hafnon (hafnium orthosilicate), at p = 20 GPa by HLE17 → calculated E_g (direct) 6.367 eV
IrBiS (P213) by HSE06 → calculated bandgap energy 1.47 eV